Compound	Symmetry	Functional	Result
MnVAsSb	P3m1	SevenNet-l3i5 (machine-learned potential)	elastic stiffness c44 54.77 GPa; Poisson's ratio (Voigt–Reuss–Hill average) 0.341; longitudinal wave speed cL in a polycrystal 4.308 km/s; aggregate shear-wave velocity VS 2.114 km/s; Debye temperature from elastic constants 266.7 K
Ti₃V₂C₂N₃	R3m	PET-OMat-S (machine-learned potential)	elastic stiffness c44 161.6 GPa; Poisson's ratio (Voigt–Reuss–Hill average) 0.257; longitudinal wave speed cL in a polycrystal 9.289 km/s; aggregate shear-wave velocity VS 5.310 km/s; Debye temperature from elastic constants 830.9 K
RuCoNi	I4mm	MACE-MPA-0 (machine-learned potential)	elastic stiffness c44 148.6 GPa; Poisson's ratio (Voigt–Reuss–Hill average) 0.274; longitudinal wave speed cL in a polycrystal 6.208 km/s; aggregate shear-wave velocity VS 3.464 km/s; Debye temperature from elastic constants 501.3 K
Hf₃W₃Sb₂	R32	PET-MAD-S 1.6 (machine-learned potential)	elastic stiffness c44 89.43 GPa
Cd₃Mg₂S₄Se	R3m	PET-OMat-S (machine-learned potential)	elastic stiffness c44 15.43 GPa; Poisson's ratio (Voigt–Reuss–Hill average) 0.346; longitudinal wave speed cL in a polycrystal 4.432 km/s; aggregate shear-wave velocity VS 2.149 km/s; Debye temperature from elastic constants 243.8 K
GaAl₂Sb₃	I4̄m2	PET-MAD-S 1.6 (machine-learned potential)	elastic stiffness c44 35.17 GPa; Poisson's ratio (Voigt–Reuss–Hill average) 0.274; Vickers hardness predicted by an empirical model 4.037 GPa; longitudinal wave speed cL in a polycrystal 4.318 km/s; aggregate shear-wave velocity VS 2.408 km/s; Debye temperature from elastic constants 258.8 K
CuAu-ordered GaAlN₂	P4̄m2	PET-OMAD-S (machine-learned potential)	elastic stiffness c44 150.0 GPa; Poisson's ratio (Voigt–Reuss–Hill average) 0.262; Vickers hardness predicted by an empirical model 16.07 GPa; longitudinal wave speed cL in a polycrystal 8.342 km/s; aggregate shear-wave velocity VS 4.739 km/s; Debye temperature from elastic constants 706.8 K
Y₂InGaO₆	P6̄m2	MACE-MPA-0+D3(BJ) (machine-learned potential)	elastic stiffness c44 84.94 GPa; Poisson's ratio (Voigt–Reuss–Hill average) 0.326; longitudinal wave speed cL in a polycrystal 6.596 km/s; aggregate shear-wave velocity VS 3.349 km/s; Debye temperature from elastic constants 469.1 K
SnC	P6₃mc	PET-MAD-S 1.6 (machine-learned potential)	elastic stiffness c44 72.69 GPa
HgCdSe₂	P3m1	DFT-PBEsol	elastic stiffness c44 11.99 GPa; Poisson's ratio (Voigt–Reuss–Hill average) 0.374; longitudinal wave speed cL in a polycrystal 3.200 km/s; aggregate shear-wave velocity VS 1.434 km/s; Debye temperature from elastic constants 157.7 K
B11 ZrAg	P4/nmm	MEAM (force field)	elastic stiffness c44 49.69 GPa; Poisson's ratio (Voigt–Reuss–Hill average) 0.372; longitudinal wave speed cL in a polycrystal 4.136 km/s; aggregate shear-wave velocity VS 1.870 km/s; Debye temperature from elastic constants 231.4 K
HfNbCN	P3m1	PET-OMAD-S (machine-learned potential)	elastic stiffness c44 118.9 GPa; Poisson's ratio (Voigt–Reuss–Hill average) 0.266; longitudinal wave speed cL in a polycrystal 6.461 km/s; aggregate shear-wave velocity VS 3.648 km/s; Debye temperature from elastic constants 539.9 K
Sc₂InGaO₆	P6̄m2	SevenNet-0+D3(BJ) (machine-learned potential)	elastic stiffness c44 71.91 GPa
Ca6SnGeO2	P4/mmm	SevenNet-l3i5 (machine-learned potential)	elastic stiffness c44 36.51 GPa; Poisson's ratio (Voigt–Reuss–Hill average) 0.260; longitudinal wave speed cL in a polycrystal 5.462 km/s; aggregate shear-wave velocity VS 3.110 km/s; Debye temperature from elastic constants 366.9 K
Sn2Ge3Si3	P3m1	MACE-MPA-0 (machine-learned potential)	elastic stiffness c44 29.33 GPa
CdZn4SSe4	R3m	Stillinger-Weber (force field)	elastic stiffness c44 28.86 GPa; Poisson's ratio (Voigt–Reuss–Hill average) 0.300; longitudinal wave speed cL in a polycrystal 4.557 km/s; aggregate shear-wave velocity VS 2.434 km/s; Debye temperature from elastic constants 284.1 K